Calculated properties

According to HSE06 hybrid DFT, As2 Bi1 Mg4 O12 Sb1 in Amm2, #38 (remark: doubtful: it includes the strain energy of another functional's geometry) has a Mg$_2$BiAsO$_6$–Mg$_2$SbAsO$_6$ mixing energy (Cmcm endmembers as reference) of -2.017 meV per atom.